Computed values

monoclinic CdIn2Te2Se2 [C2]
functional: HSE
a-axis lattice constant: 8.622 Å
lattice parameter b: 12.03 Å
unit cell dimension c: 6.168 Å
density: 5.413 g/cc
nearest-neighbor distance averaged over all atoms: 2.679 Å
β (conventional cell): 133.6 degrees

tetragonal TiIrRuGe [I-4m2]
functional: PET-OMat-S (machine-learned potential)
softest optical mode frequency at q = 0 (negative if unstable): 107.4 cm⁻¹

cubic Ca3GaO [Pm-3m], (001) plane strained biaxially by +1.6%, remaining dimensions unchanged
functional: GGA-PBEsol
remark: doubtful
softest optical mode frequency at q = 0 (negative if unstable): 98.30 cm⁻¹

trigonal CdBe7S5Se3 [P3m1], (0001) plane strained biaxially by +1.5%, remaining dimensions unchanged
functional: r²SCAN
static dielectric constant ε0: 8.0

cubic VO2 [Fm-3m], lattice fixed to that of CrO2
functional: LDA+U
remark: without LO-TO splitting
maximum zone-center phonon frequency (no LO-TO splitting): 576 cm⁻¹
experiment: unstrained VO2 (low-temperature phase, P21/c): highest zone-centre phonon = 710 cm⁻¹ (infrared-active, E perpendicular to a_m, infrared spectroscopy)

RuCu3Ni2 [P3m1]
functional: PET-OMat-S (machine-learned potential)
softest optical mode frequency at q = 0 (negative if unstable): 57.89 cm⁻¹

orthorhombic ScHf2N2 [Immm]
functional: GGA-PBEsol
remark: doubtful: two programs disagree under PBEsol
enthalpy of formation: -1.58 eV atom⁻¹

orthorhombic Zr2TiSi6 [C222]
functional: r²SCAN
calculated energy gap: 0.00 eV

rhombohedral Hg5S3SeTe [R3m]
functional: Stillinger-Weber (force field)
shear modulus (VRH average): 18.98 GPa
modulus of elasticity (Hill average): 51.30 GPa
elastic stiffness c11: 82.79 GPa
elastic stiffness c12: 44.62 GPa
elastic stiffness c13: 42.94 GPa
elastic stiffness c33: 91.52 GPa

tetragonal FePt2Ni [P4/mmm], -2.25% [001] uniaxial strain, lateral dimensions fixed
functional: DFT-LDA
net magnetization: 1.13 Bohr magnetons per atom

GaAsO4 [Cmmm], on the lattice of AlAsO4
functional: BLYP
relative permittivity εr (electronic contribution, averaged over directions): 4.093
n∞ (orientational average): 2.023

RbSbTe2 [R-3m]
functional: HSE
electron effective mass: 0.16 m0

orthorhombic Na2PbCl4 [Cmmm]
functional: GGA-PBEsol
static dielectric constant ε0: 9.3

hexagonal YHBr2 [P63/mmc], (0001) biaxial strain, ε = +1.2%
functional: rVV10
softest optical mode frequency at q = 0 (negative if unstable): 20.91 cm⁻¹

MgSc2Pd3 [P4/mmm], +2.4% uniaxial strain along [110]
functional: PBEsol+DMFT
maximum long-time d-shell magnetic moment in the paramagnetic phase: 0.011 μB
largest instantaneous d-electron local moment: 0.734 μB
quasiparticle mass renormalisation: 1.005

K2NaCaF6 [Fm-3m], at 6 GPa
functional: optB88-vdW
softest optical mode frequency at q = 0 (negative if unstable): -111.5 cm⁻¹